First-principles data

Within r²SCAN+U, Ca2NiTaO6 [P21/m] is found to have a resistivity × MFP, worst axis of 68.3 ×10⁻¹⁶ Ω m² and a spin polarisation of the current of 100 %. Within r2SCAN, ScZr3Sn2C2 [P3m1] is found to have an interband ε_2 averaged over 800–2500 nm of 27. Within r²SCAN+U, La2NiSnO6 [P21/c] is found to have a density-of-states mass of conduction electrons of 3.0 m_0, a conduction band effective density of states N_c at 300 K of 1.3e+20 cm⁻³, a ΔE to next CB (same spin) of 0.13 eV, a m_h* of 1.4 m_0, a m_dh* of 2.7 m_0 and a 300 K effective density of valence-band states N_V of 1.1e+20 cm⁻³. C20H20I2N8 [P-1] was studied in r²SCAN+rVV10, where its hole band mass in a direction inclined at 30° to [100] equals 5.8 m_0, its hole mass 15° off [10−1] equals 15 m_0 and its effective hole mass at 16 degrees from the direction perpendicular to the a–c plane equals 28 m_0. BaMg2In2 [P4/mmm] was studied in r2SCAN, where its Ba 5d projected DOS at the Fermi level (states/eV per Ba atom) equals 0.65, its In 5s projected DOS at the Fermi level (states/eV per In atom) equals 0.055 and its In 5p projected DOS at the Fermi level (states/eV per In atom) equals 0.54. MgSeO3 [Pnma] was studied in r2SCAN, where its non-SOC r2SCAN band gap equals 5.09 eV. Mn2FeCo2IrAl2 [P-4m2] was studied in r2SCAN, where its bare conduction-electron plasma energy E_p equals 2.53 eV, its lowest plasmon excitation energy equals 18.46 eV, its solar absorptance of an opaque sample equals 48 %, its luminous transmittance T_lum for a 10 nm thin film equals 22 %, its width of the hyperbolic region equals 0.00 eV and its interband ε_2 averaged over 800–2500 nm equals 27. Within r²SCAN+U, wolframite-type MnReO4 [P2/c] is found to have a splitting between the top valence band and the next same-spin band of 0.07 eV.